DFT results

non-crystalline In-Ga oxide of metal composition In:Ga = 2:1, O atom (bonded to 3 In and 1 Ga; 3.01 Å from the defect) at an O vacancy (charge +2; the missing O was bonded to 1 In and 2 Ga; nearest metals Ga at 2.1 Å, In at 2.2 Å, Ga at 2.6 Å, Ga at 2.8 Å and In at 3.6 Å); LAK on r²SCAN geometries (remark: such values missed their lab check; a learned potential made the glass; includes a lasting rearrangement of the glass); C_Q (e²qQ/h) of ¹⁷O -3.05 MHz
clean Mo(110) surface, one impact of a neutral 50 eV Ar atom, incident at 75° from the normal, on a line that passes 1.83 Å from Mo at the top and 1.43 Å from Mo at the top, slab at 0 K; r²SCAN molecular dynamics (remark: the error in the total energy is over a tenth of the energy lost; one trajectory, not a mean); kinetic energy retained by the reflected argon 48.46 eV; final-to-initial energy ratio of scattered Ar 96.9 %
the aqueous oxidation of the Si-Si bond of Si(SiH3)2(OH)-SiH3 (a cluster model of silicon) by H2O2, 4 further explicit waters, etchant at 1 mol/L, multistep oxidation; ωB97M-V/C-PCM//B3LYP-D4 (remark: this method missed its lab check); Δ‡G at 25 °C (greatest increase from the reactants or any preceding local minimum) 96.7 kJ mol⁻¹; log₁₀(k_TST/s⁻¹) per bond (25 °C, [etchant] = 1 M) -4.2
the reaction RhCl(CO)2* + B* → Rh(CO)2* + BCl* on Rh(100); r²SCAN+rVV10//rev-vdW-DF2 (remark: this method puts whole depositions too far uphill); ΔrE for separately adsorbed species 0.39 eV